Within r2SCAN+rVV10, H2O2 adsorbed on Si(111), with one Cl on each top Si atom (coverage 0.87 per nm², intact) (remark: at best metastable, as a reacted form is lower in r2SCAN+rVV10) is found to have a deformation energy of the surface of 0.00 eV, a deformation energy of the adsorbate of 0.00 eV, an interaction energy of the deformed adsorbate and surface of -0.21 eV, a nonlocal dispersion term of the adsorption energy of -0.09 eV, a zero-point energy change on adsorption of 0.02 eV and a highest harmonic wavenumber of the adsorbate of 3750 cm-1.
Ti on Al's site next to Y on Al's site in wurtzite AlN in P63mc (charge 0, spin 1/2, about Cs symmetry, nucleus: Ti with 4 N at 1.96 to 2.05 Å, part of the defect and with the most spin) was studied in PBEsol on HSE06 geometries (remark: not checked against measurements), where its quadrupole coupling eQVzz/h of ⁴⁷Ti equals -21.9 MHz.
the aqueous reaction NH2OH + H14Si9 (SMILES [SiH2]1[SiH]2[SiH2][SiH]3[SiH2][SiH]1[SiH2][SiH]3[SiH2]2) → H15NOSi9 (SMILES NO[Si]12[SiH2][SiH]3[SiH2][SiH]([SiH2][SiH]1[SiH2]3)[SiH2]2) + H2 (undissociated molecules at 1 mol/L in pure water, no explicit solvent) was studied in PBE0-D3(BJ)/SMD//B3LYP-D4 (remark: checked against only a few measurements), where its Gibbs energy of reaction at 25 °C equals -22.5 kJ/mol.
The removal of one surface atom as GeCl4(g) on initially bare Si0.5Ge0.5(100), with buckled dimers (p(2×2)), after adsorbing 4.9 Cl per nm² (1.23 nm² cell) was studied in RPBE//r2SCAN+rVV10 (remark: not checked against measurements; an upper bound; one random arrangement of the alloy), where its removal energy (at the easiest site found, with any ligands taken from the surface) equals 5.10 eV.
A pair made of a substitutional B impurity at the Si site and a substitutional Hf impurity at the Si site in β-silicon nitride (charge 0, spin 1/2, about Cs symmetry, nucleus: Si with 4 N at 1.73 to 1.75 Å, 3.31 Å from the atom with the most spin, mean of 2 alike) was studied in PBEsol on HSE06 geometries (remark: the isotropic part lacks core polarization), where its isotropic ²⁹Si hyperfine coupling a equals 3.55 MHz and its axial ²⁹Si hyperfine coupling b (A∥ = a + 2b) equals -0.31 MHz.
Within DD-RSH-CAM, Nb on Pb's site in tetragonal PbTiO3 in P4mm is found to have a distance from the Nb atom to its nearest neighbour, O (charge +3) of 1.99 Å, a displacement of the Nb atom from the lattice site (charge +3) of 0.34 Å, a distance from the Nb atom to its nearest neighbour, O (charge +2) of 2.09 Å, a displacement of the Nb atom from the lattice site (charge +2) of 0.29 Å, a distance from the Nb atom to its nearest neighbour, O (charge +1) of 2.11 Å and a displacement of the Nb atom from the lattice site (charge +1) of 0.28 Å.
cation-anion co-doped ZrO2 (La on 3.12% of metal sites, H on 1.56% of anion sites) in the antipolar orthorhombic Pbca phase (stress-free, one quasi-random Zr31LaO63H cell) was studied in r2SCAN+rVV10, where its effective coordination number of H equals 2.9 and its mean bond length of H equals 2.117 Å.
Within LDA, SnS-structured monolayer SnSiSeTe with Si and Te uppermost and Sn and Se lowermost (in a form with the polar displacement along the diagonal, on its own relaxed lattice) (remark: not checked against measurements; the gap closes, so it's sensitive to the k-mesh) is found to have an energy relative to the polar form of 2.83 meV per 4-atom cell.
Within TASK on r2SCAN geometries, InGaZnO4:Sb (R3m) at a doping concentration of 4.9×10²⁰ cm⁻³ (4% of In replaced) (crystal with Ga and Zn in separate layers, periodic array of neutral dopants, at the undoped r2SCAN lattice, no spin-orbit coupling) (remark: not checked against measurements) is found to have a calculated mean energy of the impurity band in the gap (above the valence band edge) of 1.81 eV, a calculated bottom of the impurity band in the gap (above the valence band edge) of 1.72 eV, a calculated top of the impurity band in the gap (above the valence band edge) of 1.83 eV, a filling of the impurity band in the gap of 100 %, a share on Sb of the impurity band in the gap of 32 % and a share on Sb's neighbors of the impurity band in the gap of 53 %.
Within r2SCAN on HSE06 geometries, a pair made of a substitutional B impurity at the Ga site and interstitial Ga in α-gallium nitride (charge 0, spin 1/2, about Cs symmetry, nucleus: Ga with 3 N at 1.93 to 1.95 Å and 1 B at 2.02 Å, 2.74 Å from the atom with the most spin) (remark: the isotropic part lacks core polarization; in a test radical the isotropic part was over 25% off the all-electron value) is found to have an isotropic ⁶⁹Ga hyperfine coupling a of 905 MHz and an axial ⁶⁹Ga hyperfine coupling b (A∥ = a + 2b) of 61.2 MHz.
Within r2SCAN+rVV10+SOC, aluminum ad-atom on a free-standing SnO sheet one layer thick (remark: the same atoms are lower as another defect; an unsure charge correction; such values missed their lab check) is found to have a transition level above valence band (-1/-2) of 4.03 eV, a transition level below conduction band (-1/-2) of -0.62 eV and a transition level relative to the vacuum level (-1/-2) of -1.83 eV.
The recoil ejection of HfF5 from the surface of initially bare amorphous HfO2, with O replaced by 2 F at 7.5 per nm² (kick along the outward normal to the group HfF5 as a whole with ligands that it shared with its neighbours, which has 2 Hf-F and 4 F-Hf bonds to the surface and whose Hf lies 1.82 Å below the highest atom, 1.19 nm² cell at 0 K) was studied in r2SCAN molecular dynamics (remark: not checked against measurements; it probably comes clear as an ion, and the cost of making it neutral is counted; may be off, as the trajectory didn't conserve energy well; a learned potential made the glass; the threshold for a recoil of one of its atoms alone could be quite different), where its threshold recoil energy equals 16.3 eV and its ratio of the threshold recoil energy to the frozen-atom removal energy equals 1.13.